Simulation summary

Task: estimate the r²SCAN-D4/SMD//B3LYP-D4 result for the transformation of Si(OH)₃(N(SiH₃)₂) into Si(OH)₃(OS(O)₂(OH)) by aqueous H₂SO₄ with release of SiH₃(NHSiH₃) (undissociated molecules at 1 mol/L in pure water, no explicit solvent) (remark: checked against only a few measurements).
Answer: free-energy change ΔG from reactants to products at 25 °C -28.0 kJ mol⁻¹

Q: What does transition-state theory on CCSD(T)//PBE0-D3(BJ) give for the gas-phase reaction SiF4 + H2O → SiF3(OH) + HF (remark: not checked against measurements; the barrier from the reactants' complex may be much higher)?
A: The log10 k_eff (s⁻¹) per molecule at 100 Pa co-reactant pressure and 200 °C is -8.9, the log10 k_eff (s⁻¹) per molecule at 100 Pa co-reactant pressure and 300 °C is -6.8 and the log10 k_eff (s⁻¹) per molecule at 100 Pa co-reactant pressure and 400 °C is -5.3.

Q: What does transition-state theory on HSE06-D3(BJ)//r²SCAN+rVV10 give for the reaction MoF6 → MoF5* + F* (opening one of the surface's Si-N bonds) on (0001) surface of β-Si₃N₄ with 6.0 OH and 6.0 NH groups per square nanometre (1.50 nm² cell, gas at 10 Pa) (remark: r2SCAN+rVV10 missed its lab check on sticking probabilities; a lower path may exist; includes a surface proton's move; other bonds change too; the slab has a lower form; with estimated vibrations)?
A: The log k (base 10, k in s⁻¹) for the surface reaction from the adsorbed state at 250 °C is -15.4.

Q: What does LC-ωPBE-D3(BJ)/SMD//B3LYP-D4 with no outer waters and a literature proton hydration energy give for the reaction [TiO(H₂O)₅]²⁺ ⇌ [Ti(OH)₃(H₂O)₃]⁺ + H⁺ in aqueous solution (remark: the same calculation in ωB97M-V/SMD missed its lab check; the method's mean absolute error on like measurements is 4.1 log units)?
A: The acid ionization constant (pK_a) at 25 °C is -1.3.